Crystal, Space group, Functional, Result
Bi₂Ca₂Ba, Pnma, r2SCAN+rVV10, theoretical density 5.58 g/cm³; cohesive energy (E_coh) 3.37 eV/atom
GaNaTeSe, Cc, r2SCAN+rVV10, theoretical density 4.33 g/cm³; energy relative to competing phases 10 meV per atom; cohesive energy (E_coh) 3.18 eV/atom
NbTaC, P3m1, r2SCAN, theoretical density 11.33 g/cm³; energy relative to competing phases 3 meV per atom; cohesive energy (E_coh) 7.98 eV/atom; density of states at the Fermi energy 0.23 per eV per atom
TiZr₂N₃, Immm, r2SCAN, theoretical density 6.68 g/cm³; density of states at the Fermi energy 0.383 per eV per atom